Formula, System, Functional, Remark, Diagonal component of the surface stress tensor along the 8.81 Å cell edge (tension positive) [N/m], Diagonal component of the surface stress tensor perpendicular to the 8.81 Å lattice vector (tension taken as positive) [N/m], "Absolute off-diagonal component of the surface stress tensor, with one axis along the 8.81 Å cell edge [N/m]"
free-standing rutile (P42/mnm) GeO2(001) slab with 10 cation layers, "2×2 cell, with 4 H2O taken up on each face per 78 Å² cell", r²SCAN+rVV10, not checked against measurements, -0.72, -0.72, 0.01